{"compound": "2H-niobium disulphide", "system": "Se replacing Nb (Se_Nb), substitution level 1/8", "method": "r2SCAN+D3(BJ)+SOC", "remark": "doubtful: the cells may differ in a second way, such as a distortion that only some of them made, so their differences needn't come from the stated change", "N(E) within ~0.4 eV of E_F [states/eV per atom]": 0.508}
{"compound": "MoWS2SeTe", "space_group": "No. 156", "system": "neutral Te-site vacancy (V_Te) (site 2 of 2), 36-atom supercell, referenced to the pure elements", "method": "DFT-LDA", "remark": "doubtful: it includes the strain energy of another functional's geometry", "formation enthalpy [eV]": 1.84}
{"compound": "Ag2GeS2Te", "space_group": "Imm2", "system": "(010) surface, 5.9 Å film", "method": "r2SCAN+D3(BJ)", "CBM depth below vacuum [eV]": 4.41}
{"compound": "Cu3PtYLa3", "space_group": "No. 25", "method": "r2SCAN meta-GGA", "mean bond length at the La site for 7-fold coordination [angstrom]": 3.090}
{"compound": "Mg3In2Ga3", "space_group": "C2/m", "method": "GGA-PBEsol", "average volume per atom [Å³ per atom]": 20.3}
{"compound": "AgPd5", "space_group": "No. 123", "method": "GAM", "N(E) within ~0.4 eV of E_F [states/eV per atom]": 1.508}
{"compound": "TlBeSbCl6", "space_group": "No. 143", "system": "isolated sheet, 1 monolayer", "method": "r2SCAN meta-GGA", "effective mass of electrons [m0]": 5.75}
{"compound": "rock-salt ScSe", "space_group": "Fm-3m", "system": "I substituting for Se, 1 in 16", "method": "optB88-vdW", "N(E) within ~0.4 eV of E_F [states/eV per atom]": 0.678}
{"compound": "In3CoSc3Ge2 (10-10)", "space_group": "No. 189", "system": "12.1 Å slab", "method": "r2SCAN meta-GGA", "vacuum work function [eV]": 3.72}
{"compound": "PdAl2", "space_group": "Fm-3m", "system": "Pb substituting for Pd, 1 in 16", "method": "MACE-MPA-0 (machine-learned potential)", "ΔE_sub [eV]": 2.83}
{"compound": "Al2AuPtCa", "space_group": "No. 129", "system": "neutral Al self-interstitial (Al_i), 30-atom supercell, referenced to the pure elements", "method": "OFR2", "remark": "doubtful: it includes the strain energy of another functional's geometry", "formation enthalpy [eV]": 0.94}
{"compound": "Zr6C4NO", "space_group": "C2/m", "method": "HISS", "calculated E_gap [eV]": 0.00}